DFT results

[r²SCAN] Y4As3Te [P63/mmc], substitutional iodine impurity at the tellurium site, 1 out of 6: DOS near EF (about ±0.4 eV) = 0.286 states/eV per atom
[vdW-DF3-opt2] SrPdRhGe2 [P4/nmm], neutral strontium monovacancy, 30-atom host supercell, chemical potentials taken from the elemental phases (remark: doubtful: it includes the strain energy of another functional's geometry): E_f = 3.70 eV
[PBEsol] HfTa2MoC4 [C2/m], (010) surface, 7.9 Å film: surface energy σ = 3.45 J/m²
[HISS+SOC] K2NiF4-type Sr2RuO4 (100) surface, 3.8 Å thick film (remark: doubtful): electron affinity χ = 2.76 eV